Simulation summary

When pyridine adsorbate on a bare Cu(110) slab (non-dissociative adsorption, θ = 0.93 nm⁻²) is calculated with r²SCAN+rVV10, the d_min(C_ads-Cu_surf) is 2.17 Å, the d_min(N_ads-Cu_surf) is 2.02 Å, the largest change in carbon-carbon bond length on adsorption is 0.044 Å and the largest adsorption-induced change in C-N bond length is 0.034 Å.